First-principles data

LAK ΔSCF on r2SCAN geometries predicts that Ga-Zn-O in the amorphous phase (Ga:Zn at. ratio 2:1) (pristine structure from quench run 4) (remark: such values missed their lab check; a learned potential made the glass) has an average O 1s − Ga 2p core-level binding energy difference minus that of crystalline β-Ga2O3 of -0.03 eV and a change in the site-averaged binding-energy spacing ΔEB(O 1s − Zn 2p) on going from crystalline ZnO to the sample of -0.10 eV. LAK ΔSCF on r2SCAN geometries predicts that Ga-Zn-O in the amorphous phase (Ga:Zn at. ratio 1:1) (pristine structure from quench run 6) (remark: such values missed their lab check; a learned potential made the glass) has an average O 1s − Ga 2p core-level binding energy difference minus that of crystalline β-Ga2O3 of -0.02 eV and a change in the site-averaged binding-energy spacing ΔEB(O 1s − Zn 2p) on going from crystalline ZnO to the sample of -0.12 eV.